Ge(111) terminated with 2/3 CF₃ and 1/3 P by PBEsol → grafting energy 0.674 eV per site
MoS₂ grown at 1100 °C (anion share 0.7) with Nb at a doping level of 10^20.51 cm⁻³ by VASP (PBEsol with hybrid band edges) (remark: in holes, at the solubility limit) → log10 of the doping limit per cm³ 19.98
GaN: the GaN(10−10) surface with 2 O and 1 H added, and 1 N removed, structure b116f8 by r2SCAN → energy from the start -0.53 eV
silicon–germanium with 6% germanium content, grown at 900 °C and doped with boron to 10^19.5 atoms/cm³ by our DFT code (r²SCAN) → log10 of the holes per cm³ 19.50, acceptor level 0.0262 eV, supersaturation -0.0325 eV
Al2 Ba3 Si2 [Immm, No. 71], (010) surface plane by PBE → surface energy 0.27 J/m2
H in W containing 11 ppm of vacancies at 480 °C by PBE with harmonic solubility and trapping → log10 of the apparent Sieverts' constant in mol/(m³ Pa^½) -2.84
20 µm of 3C-BN, doped to 2e15 cm⁻³ by Quantum ESPRESSO (PBE) (remark: an upper limit) → log10 of the tunnelling current at breakdown -20 A/cm²
Cu2 I3 Li1 [Imm2, No. 44], gap: HSE06, wavelength: 589, thickness: 500 by PBE with spin-orbit coupling, by independent particles and with the shift to HSE06's gap → electronic permittivity by independent particles with spin-orbit coupling 4.64